{"formula": "tungsten digermanide (WGe2)", "sg": "P6_222", "xc": "DFT (r2SCAN)", "theoretical density [g/cm³]": 12.08, "average nearest-neighbor distance ⟨dNN⟩ [Å]": 2.650, "cell length a [Å]": 4.809, "lattice constant c [Å]": 6.774, "avg. distance from Ge to its 10 NNs [Å]": 2.726, "expt.": "WGe2 (MoSi2 type, I4/mmm): density 12.1 g/cm³ (X-ray density, Ge-rich limit of homogeneity range, X-ray powder diffraction)"}
{"formula": "Mn2Ni10AlGa3", "sg": "Amm2", "xc": "DFT (PBEsol)", "theoretical density [g/cm³]": 8.553, "average nearest-neighbor distance ⟨dNN⟩ [Å]": 2.464, "cell length a [Å]": 5.249, "lattice parameter b [Å]": 5.250, "lattice constant c [Å]": 13.14, "avg. distance from Ga to its 12 NNs [Å]": 2.521}
{"formula": "Cd3Pd", "sg": "P6_3/mmc", "xc": "DFT (r2SCAN)", "theoretical density [g/cm³]": 9.175, "average nearest-neighbor distance ⟨dNN⟩ [Å]": 2.739, "cell length a [Å]": 4.678, "lattice constant c [Å]": 8.475, "avg. distance from Cd to its 3 NNs [Å]": 2.834}
{"formula": "Au8In2PbSb4Sn", "sg": "Cmmm", "xc": "DFT (r2SCAN)", "theoretical density [g/cm³]": 11.63, "average nearest-neighbor distance ⟨dNN⟩ [Å]": 2.827, "cell length a [Å]": 8.129, "lattice parameter b [Å]": 11.48, "lattice constant c [Å]": 8.013, "avg. distance from Sn to its 6 NNs [Å]": 2.815}